We ran DFT (r2SCAN) on rhombohedral calcium yttrium hydride CaY₂H₄ (space group R3̄m) and found that its crystallographic density Dx is 3.36 g cm⁻³, its E_hull (compound itself excluded from the hull) is 112 meV/atom, its cohesive energy is 3.38 eV atom⁻¹ and its density of states at the Fermi level is 0.25 per eV per atom. When triclinic BiAl₂SbO₆ (space group P1̄) is calculated with r2SCAN+rVV10, the crystallographic density Dx is 5.70 g cm⁻³, the E_hull (compound itself excluded from the hull) is 40 meV/atom and the cohesive energy is 5.36 eV atom⁻¹. When Ba2HfTe4 (space group Cmmm) is calculated with r2SCAN+rVV10, the crystallographic density Dx is 5.23 g cm⁻³ and the cohesive energy is 4.52 eV atom⁻¹. When hexagonal La-Mn-Ni compound LaMn₃Ni₃ (space group P6₃/mmc) is calculated with DFT (r2SCAN), the crystallographic density Dx is 7.34 g cm⁻³, the E_hull (compound itself excluded from the hull) is 88 meV/atom, the cohesive energy is 4.11 eV atom⁻¹ and the density of states at the Fermi level is 0.57 per eV per atom.